DFT results

Formula; System; Functional; Remark; Lower limit of log10 of the uptake rate on TiN(100) over that on SiO₂ at 150 °C; Upper limit of the base-10 logarithm of the uptake rate on TiN(100) relative to SiO₂ at 150 °C
clean TiN(100) vs. a-SiO₂ with 4.1 OH/nm²; "initial uptake of (2,4-dimethylpentadienyl)(ethylcyclopentadienyl)ruthenium after the inhibitor ethanol (100 Pa; a full layer wherever it stays), precursor pressure at the surface 10 Pa"; transition-state theory on rev-vdW-DF2//r2SCAN+rVV10 (no better than guessing on published processes); "this method missed its lab check on sticking probabilities; first steps on ideal surfaces, not a film's selectivity; one patch of a glass that a learned potential made; the limits are for a further step that takes 1 s or no time; the slab has a lower form; this approach missed its lab check on selectivity; uptake on SiO2 is rough; uptake on TiN(100) is rough"; -79.3; -69.8